compound	case	functional	remark	result
S/S-interfaced GaSe-type In$_2$SSe bilayer, atomic planes Se-In-In-S-S-In-In-Se from the bottom, sliding AbbA BccB to AbbA CaaC	sites lettered from the bottom, anions in capitals	DFT (LDA)	the same calculation in r2SCAN+rVV10 missed its lab check	width of a shear domain wall (Frenkel-Kontorova model) 3.01 nm
amorphous Ga-Zn oxide (Ga:Zn = 1:5)	Zn atom (bonded to 3 O and 1 H; to 4 O without the defect; 1.79 Å from the defect) at an O vacancy holding one H (charge +1; as H on metal; the missing O was bonded to 5 Zn; nearest metals Zn at 1.9 Å, Zn at 2.3 Å, Zn at 2.3 Å, Zn at 2.4 Å and Zn at 2.7 Å)	DFT (r2SCAN)	such values missed their lab check; a learned potential made the glass	quadrupole coupling C_Q of ⁶⁷Zn 25.7 MHz; field-gradient asymmetry η 0.28
Si-N cleavage reaction in silicon nitride wet etching by aqueous HF$_2$⁻ (model cluster Si(NH$_2$)$_2$F-NHSiH$_3$)	6 further explicit waters, etchant at 1 mol/L, associative path	r2SCAN-D4/SMD//B3LYP-D4	this method missed its lab check	Gibbs energy of the third intermediate relative to the separated reactants (adduct, 25 °C) -47.6 kJ/mol; Gibbs energy of the fourth transition state relative to the separated reactants (2 H transfers, 25 °C) -19.5 kJ/mol; Gibbs energy of the fourth intermediate relative to the separated reactants (adduct, 25 °C) -22.3 kJ/mol; Gibbs energy of the fifth transition state relative to the separated reactants (Si-N breaks, 25 °C) -4.6 kJ/mol
amorphous SiO2 with 4.1 OH per nm²	band of the bend of OH bonded to Si (mixed with the Si-O stretch of OH bonded to Si; 3 modes per cell) at the reacting site after the step O-H* + O-HfBr3* → (O)2HfBr2* + HBr (earlier: HfBr4 binds at O-H and loses Br as HBr), 1.5 nm² cell	r2SCAN+rVV10	one small patch, and a learned potential made the glass; the product may have lower forms; less sure, as it couples to atoms that were held	share of the named motion in the band 63 %